Formula & Theory & Remark & Result \\
\hline
a-Ge$_{0.23}$Sb$_{0.12}$Te$_{0.56}$Se$_{0.09}$ & DFT (r2SCAN) & a learned potential made the glass & static relative permittivity 27.918 \\
amorphous silicon boron aluminum zirconium oxynitride (B/(Si+B+Al+Zr) = 0.23, Al/(Si+B+Al+Zr) = 0.06, Zr/(Si+B+Al+Zr) = 0.05, N/(N+O) = 0.4) & r2SCAN+rVV10 & a learned potential made the glass & density 2.747 g/cm3; tensile modulus 126.103 GPa; average coordination number of the cations 3.847; mean nearest-neighbour bond distance 1.670 angstrom; formation energy relative to the pure elements -2.090 eV/atom \\
a-Si–B (64 at.% Si and 36 at.% B, 2.424 g/cm3) & r2SCAN+rVV10 & a learned potential made the glass; this method failed its lab check; its conductivities tend to be low & Allen-Feldman thermal conductivity at 600 K 0.815 W/m·K \\
a-Al$_{0.7}$Si$_{0.24}$Ti$_{0.06}$O$_{1.65}$ & DFT (r2SCAN) & a learned potential made the glass & energy of formation (E$_{form}$) -3.063 eV/atom \\